| compound | symmetry | theory | calculated smallest valence-to-conduction band gap at the same k-point [eV] |
|---|---|---|---|
| Mg2ZrPbO6 | R3 | RS-DDH | 4.516 |